1. WCoSi (space group Amm2), +0.8% uniaxial strain along [010]: rSCAN density of states within about 0.4 eV of the Fermi level 0.555 states/eV per atom
2. NiIrCo (space group P3m1), +1.5% shear strain between [0001] and [11-20]: DFT (PBE) (remark: doubtful) density of states within about 0.4 eV of the Fermi level 1.370 states/eV per atom, largest spin moment on one atom 1.641 μB